crystal; case; method; remark; additional s electron count in the atom's sphere compared with its defect-free value
non-crystalline In-Ga oxide of metal composition In:Ga = 1:5; "Ga atom (with a share of the trapped electrons; neighbours O at 1.89, 1.94 and 1.95 Å; nearest metal In at 2.62 Å; 2.57 Å from the defect) at interstitial H (charge -1; as a hydroxyl; nearest metals In at 2.5 Å, Ga at 2.6 Å, Ga at 2.6 Å, In at 3.0 Å and Ga at 3.2 Å)"; r2SCAN; "a learned potential made the glass; metals trap two of the electrons, and in HSE06 such forms are almost never as stable as charge +1"; 0.14